compound, space group, system, theory, remark, directionally averaged hole effective mass (harmonic mean) [m_e]
tetragonal Rb2SnBrCl5, I4mm, -, hybrid DFT (HSE06), doubtful, 1.453
tetragonal Rb2AsOF5, I4mm, -, DFT (r2SCAN), doubtful, 4.182
monoclinic Cs2KRbTe2Se4, Cm, -, SCAN, doubtful, 1.540
rhombohedral NaLiMn2Cl6, R3, -, DFT (PBEsol), doubtful, 3.434
monoclinic Mg2SnGeN4, Pc, -, r²SCAN+rVV10, -, 0.555
monoclinic HfSnS4, C2/c, "2D sheet, 1-layer", HLE17, -, 0.570
triclinic In2SiS3, P-1, "2D sheet, 3 ML", r²SCAN+rVV10, -, 2.137
monoclinic ZrSnSe4, P21/m, "2D sheet, 2 ML", rVV10, -, 0.342